OReTi3 (130) in Cmcm, #63 was studied in r2SCAN, where its work function equals 4.03 eV. Within r2SCAN, AsZr3 (120) in P42/n, #86 is found to have a work function of 3.53 eV. As measured, Mo2N (phase not stated) has a work function of 5.33 eV. Within r2SCAN, the (10-13) surface of Mo2N in P63/mmc is found to have a work function of 4.25 eV. The (100) surface of CsW2ReTe3 in P21/m was studied in r2SCAN+rVV10, where its work function equals 2.39 eV. Within r2SCAN+rVV10, Ga4PdRh2 (100) in P4/mmm, #123 (alt. termination) is found to have a work function of 4.79 eV. Within r2SCAN, CGe3Sr2Th3 (0001) in P63/mcm, #193 is found to have a work function of 2.43 eV. Within PBEsol, the (11-2) surface of Ti2Al3 in C2/m is found to have a work function of 4.41 eV. CsIr4Si4Th (001) in P4/mmm, #123 was studied in r2SCAN, where its work function equals 0.75 eV. Within r2SCAN, the (111) surface of La12IrIn4 in Im-3m is found to have a work function of 3.09 eV. Within r2SCAN, BPt4Y (10-11) in P6/mmm, #191 is found to have a work function of 4.48 eV. Within r2SCAN, GeHfNi (210) in Pnma, #62 (ISPIN = 1) is found to have a work function of 4.38 eV. Within r2SCAN, MnRu2TiV4 (103) in P4/mmm, #123 is found to have a work function of 4.27 eV. Within r2SCAN, BiMg5Pd5Rh (001) in Pmmm, #47 is found to have a work function of 4.21 eV. B4C2LaTh (11-26) in R-3m, #166 was studied in r2SCAN, where its work function equals 2.94 eV. The (111) surface of IrSn2 in Cmce was studied in r2SCAN, where its work function equals 4.40 eV. Within r2SCAN, In4IrSr (101) in Pmma, #51 is found to have a work function of 3.54 eV.